transition-state theory on RPBE//r2SCAN+rVV10 run on Al-adatom-stabilized clean AlN(000-1)-(2×2) surface, reaction N2H4(g) → NH2* + NH2* (dissociative adsorption; NH2 goes to the Al adatom and NH2 to the N rest atom) at an adatom and the nearest rest atom (bare Al and bare N), 1.00 nm² surface cell (remark: r2SCAN+rVV10 missed its lab check on barriers) finished: base-10 logarithm of the per-site rate (s⁻¹, per free site) of barrier crossing from the gas at 1 Torr and 1100 °C = 3.1, base-10 logarithm of the per-site rate (s⁻¹, per free site) of barrier crossing from the gas at 1 Torr and 1350 °C = 3.0, base-10 logarithm of the per-site rate (s⁻¹, per free site) of barrier crossing from the gas at 1 Torr and 1600 °C = 2.9, log10 k_ads→TS (k in s⁻¹) at 1100 °C = 8.4, log10 k_ads→TS (k in s⁻¹) at 1350 °C = 9.1, log10 k_ads→TS (k in s⁻¹) at 1600 °C = 9.5
LC-ωPBE-D3(BJ)/SMD//B3LYP-D4 run on Ta-O bond breaking by HF(aq) plus H3O⁺(aq) in Ta2O5 modeled as a TaO(OH)2-OTaO(OH)2 cluster, 1 M pre-complexed etchant, +3 explicit H2O, new metal-ligand bond forms first (remark: this method missed its lab check; includes the metal's uptake of water; the metal may hold too few waters; forms with a further bridge, which can be much lower, were left out) finished: reactant-complex free energy at 25 °C, referenced to the free reactants = -118.3 kJ/mol